## the reaction Ni(tmeda)Cl2* + Si* → Ni(tmeda)Cl* + SiCl* on Ni/Si-terminated NiSi(010) (axes b < a < c), tmeda: tetramethylethylenediamine
harmonic transition-state theory on r2SCAN+rVV10//rev-vdW-DF2 results
remark: the same calculation in rev-vdW-DF2 missed its lab check on barriers; only an estimate, as no saddle converged; further bonds break past the saddle
log10(k_rev/s⁻¹) at 300 °C, per site at unit coverages: 5.3

## reaction of adsorbed HI with adsorbed F to give adsorbed HF and adsorbed I on Rh(111) pre-covered with 11.9 F atoms per nm², A = 1.01 nm²
harmonic transition-state theory on RPBE//rev-vdW-DF2 results
remark: an adsorbed state may be short-lived; the path may rise further; only an estimate, as no saddle converged
log10(k_rev/s⁻¹) at 300 °C, per site at unit coverages: -14.0

## the reaction Ir(EtCp)(cod)* + O* → Ir(cyclo[CH2CH2CHCHCH2CHCHCH])(EtCp)* + OH* on Ir(100), cod: 1,5-cyclooctadiene
harmonic transition-state theory on rev-vdW-DF2 results
remark: this method missed its lab check on barriers; an adsorbate's ring lies on the surface, and has nearly left its metal
log10(k_rev/s⁻¹) at 300 °C, per site at unit coverages: -21.8

## surface reaction CpHf(N(CH3)2)3(ads) → Hf(N(CH3)2)3(ads) + Cp(ads) on Hf/N-terminated HfN(100)
harmonic transition-state theory on RPBE//rev-vdW-DF2 results
remark: a much lower path may exist; only an estimate, as no saddle converged
log10(k_rev/s⁻¹) at 300 °C, per site at unit coverages: -9.1
log10 of the reactive uptake coefficient per gas-surface collision at T = 300 °C: -23.5

## the reaction Ru(acac)* → Ru(CH3C(O)CHC(CH2)O)* + H* on Ru(10-11), acac: acetylacetonate
harmonic transition-state theory on r2SCAN+rVV10//rev-vdW-DF2 results
remark: the same calculation in rev-vdW-DF2 missed its lab check on barriers
log10(k_rev/s⁻¹) at 300 °C, per site at unit coverages: 6.4

## the reaction H2O2* → 2 OH* on Mo(110) precovered with 1.8 CH2CHCHCH2 per nm², 1.12 nm² cell
harmonic transition-state theory on RPBE//rev-vdW-DF2 results
remark: the layer has a lower arrangement that the search missed; a lower path, on which other bonds change too, may exist; no saddle, as the path falls straight to the products; may be too fast, as any rise to the separated fragments isn't counted; a reactant or product has no intact minimum
log10(k_rev/s⁻¹) at 300 °C, per site at unit coverages: -27.4

## the reaction Al(hfac)Cl* → AlCl* + hfac* on Al/Cu-terminated θ-CuAl2(101), hfac: hexafluoroacetylacetonate
harmonic transition-state theory on rev-vdW-DF2 results
remark: this method missed its lab check on barriers; the surface itself rearranges; the saddle has no imaginary mode on a rigid slab
log10(k_rev/s⁻¹) at 300 °C, per site at unit coverages: 7.8

## reaction OH* → H* + O* on Si-terminated Mo3Si(110) precovered with 17.7 Si per nm², A = 1.35 nm²
harmonic transition-state theory on rev-vdW-DF2 results
remark: this method missed its lab check on clean surfaces' barriers; the surface itself rearranges; the layer rearranges into a lower form than its reference; the search may have missed a lower arrangement of the layer; the barrier may be too low, as DFT didn't follow the whole path
log10(k_rev/s⁻¹) at 300 °C, per site at unit coverages: -0.5